First-principles data

Calculations on WCuNi$_{2}$ (I-4m2, no. 119) with r²SCAN yield a phonon-limited basal-plane resistivity at 300 K of 28.85 μΩ-cm, a phonon-limited resistivity along the c axis at 300 K of 165.8 μΩ-cm, an electron-phonon coupling constant λ of 0.542 and an electron mean free path at 300 K of 3.505 nm.

Calculations on NiAs-type SnCu (P63/mmc) (+2% biaxial strain in the (0001) plane, other dimensions held) with r²SCAN+SOC yield a calculated band gap E$_{g}$ of 0.0 eV.

With r²SCAN, we obtain for ordered In$_{0.25}$Ga$_{0.75}$P$_{0.5}$Sb$_{0.5}$ (C2, no. 5) a softest optical mode frequency at q = 0 (negative if unstable) of 65.93 cm⁻¹.

Calculations on NaGeSb (R3m) with LDA yield a bulk modulus K of 33 GPa.